W2NbGe3Si3 (I4mm) was studied in GGA-PBEsol, where its density of states N(E) averaged over approximately E_F ± 0.2 eV equals 0.250 states/eV per atom.
Within r²SCAN, ScCuO2 (P4/mmm) is found to have a density of states N(E) averaged over approximately E_F ± 0.2 eV of 0.305 states/eV per atom and a Fermi velocity averaged over the Fermi surface of 5.121 10⁵ m/s.